Computed values

Formula	Space group	Case	Functional	Remark	Result
LiAgMn2Zr2S8	Imm2, orthorhombic	-	DFT-LDA	not the ground state	magnetic moment per atom 0.56 μ_B/atom
Ni2Pd4AgBi	P4/mmm, tetragonal	-	hybrid DFT (HSE06)	-	formation energy from the elements -0.27 eV per atom
Cs3RbBr4	I4/mmm	-	hybrid DFT (HSE06)	-	calculated maximum gap around the Fermi energy 5.378 eV; calculated gap between the highest occupied and lowest unoccupied levels 5.378 eV
Ta2NbMoSe8	Imm2	Br substituting for Se (site 4 of 4), 1 in 16	MGGAC	doubtful: the cells may differ in a second way, such as a distortion that only some of them made, so their differences needn't come from the stated change	near-Fermi-level density of states (DOS, window half-width ≈ 0.4 eV) 0.465 states/eV per atom
YbF3	Pnma	-	DFT (r2SCAN)	4f levels left out	calculated gap between the highest occupied and lowest unoccupied levels 8.841 eV
Fr4RbBr5 (010) surface	Immm, orthorhombic	14.5 Å thick	DFT (PBEsol)	-	surface energy σ 0.08 J m⁻²
SnPb5SeTe3S2	Pm	-	r2SCAN-L	doubtful: it includes the strain energy of another functional's geometry	mixing energy relative to SnPb5SeTe5 and SnPb5SeS5 in the Pm structure 37.35 meV/atom
Na4RuH6	R-3c, rhombohedral	Rh on the Ru site, 1 out of 4	DFT (r2SCAN)	-	cell parameter a 9.071 Å; cell parameter along the c axis 11.31 Å; ⟨dNN⟩ (dopant site, 6-fold coordination) 1.707 Å; relative variation of the volume per atom 1.017 %
TiVRuSn	F-43m, cubic	-	DFT (r2SCAN)	-	cell parameter a 6.338 Å; ρ_calc 8.313 g/cm^3; mean nearest-neighbor separation 2.744 Å; shortest interatomic distance 2.744 Å
V2Pt9Ag	P4/mmm, tetragonal	-	DFT (r2SCAN)	-	cell parameter a 3.913 Å; cell parameter along the c axis 11.78 Å
BaMgAu2Zn2	P-3m1, trigonal	-	DFT (r2SCAN)	-	cell parameter a 4.525 Å; cell parameter along the c axis 7.611 Å; ρ_calc 8.443 g/cm^3; mean nearest-neighbor separation 2.825 Å; shortest interatomic distance 2.613 Å
Rh5Ni	-	(110) film, thickness ≈ 8 Å, indexed as {100} in the underlying cubic cell, Pd substituted for the outermost Ni	hybrid DFT (HSE06)	-	near-Fermi-level density of states (DOS, window half-width ≈ 0.2 eV) 1.350 states/eV per atom